Computed values

loss of one H atom from adsorbed CH3OH to the Rh(111) surface, leaving CH2OH* and H*, at a CO precoverage of 9.9 per nm², simulation cell of 1.01 nm² in the surface plane
functional: rev-vdW-DF2
remark: the barrier may be too high, as the path starts above the reactants' lowest state
C-H distance in the transition state (breaking bond): 1.77 Å
magnitude of the transition state's imaginary frequency (rigid slab): 778 cm-1
net Bader charge on the adsorbate in the transition state: 0.41 e
zero-point correction to the forward barrier: -0.17 eV

cyclo[C(C(C)(CH3))CHCHC(CH2)CHCH]* + O* → cyclo[C(C(C)(CH3))CHCC(CH2)CHCH]* + OH* on Ru(0001)
functional: rev-vdW-DF2
C-H distance in the transition state (breaking bond): 1.56 Å
H-O distance in the transition state (forming bond): 1.17 Å
magnitude of the transition state's imaginary frequency (rigid slab): 1250 cm-1
net Bader charge on the adsorbate in the transition state: -1.76 e
zero-point correction to the forward barrier: -0.19 eV

the reaction cyclo[CCH(O)CHCH2CHCH]* + O* → cyclo[CCH(O)CHCHCHCH]* + OH* on Ir(211)
functional: rev-vdW-DF2
C-H distance in the transition state (breaking bond): 1.44 Å
H-O distance in the transition state (forming bond): 1.18 Å
magnitude of the transition state's imaginary frequency (rigid slab): 1493 cm-1
net Bader charge on the adsorbate in the transition state: -1.28 e
zero-point correction to the forward barrier: -0.16 eV

the reaction CH3C(O)O* + O* → CH2C(O)O* + OH* on Mo(110)
functional: rev-vdW-DF2
C-H distance in the transition state (breaking bond): 1.60 Å
H-O distance in the transition state (forming bond): 1.12 Å
magnitude of the transition state's imaginary frequency (rigid slab): 649 cm-1
net Bader charge on the adsorbate in the transition state: -1.89 e
zero-point correction to the forward barrier: -0.11 eV

the reaction CH3CH* → CH2CH* + H* on Si-terminated CoSi2(111)
functional: rev-vdW-DF2
C-H distance in the transition state (breaking bond): 1.57 Å
magnitude of the transition state's imaginary frequency (rigid slab): 509 cm-1
net Bader charge on the adsorbate in the transition state: -0.90 e
zero-point correction to the forward barrier: -0.13 eV

decomposition of CH2NCH* into CH2NC* and H* over Ni/Si-terminated NiSi(010) (lattice constants ordered b < a < c)
functional: rev-vdW-DF2
C-H distance in the transition state (breaking bond): 1.87 Å
magnitude of the transition state's imaginary frequency (rigid slab): 571 cm-1
net Bader charge on the adsorbate in the transition state: -2.04 e
zero-point correction to the forward barrier: -0.15 eV

the reaction Mo(N(CH3)2)4* → Mo(CH3NCH2)(N(CH3)2)3* + H* on Si-terminated tetragonal MoSi2(112) precovered with 15.7 Si per nm², 1.65 nm² cell
functional: rev-vdW-DF2
remark: the barrier may be too high, as the path starts above the reactants' lowest state; the layer rearranges into a lower form than its reference; the search may have missed a lower arrangement of the layer; the layer is metastable
C-H distance in the transition state (breaking bond): 1.72 Å
magnitude of the transition state's imaginary frequency (rigid slab): 455 cm-1
net Bader charge on the adsorbate in the transition state: -1.13 e
zero-point correction to the forward barrier: -0.16 eV

the reaction CH2CCHCCH* → CH2CCHCC* + H* on Al/Ni-terminated NiAl(110)
functional: rev-vdW-DF2
C-H distance in the transition state (breaking bond): 1.61 Å
magnitude of the transition state's imaginary frequency (rigid slab): 820 cm-1
net Bader charge on the adsorbate in the transition state: -2.21 e
zero-point correction to the forward barrier: -0.13 eV